DFT results

At the VASP (PBE) level, Cl/Si(111) at −1% strain shows a grafting energy (ΔE_graft) of -0.560 eV per site, an ionisation energy of 5.61 eV and an Eea of 5.13 eV.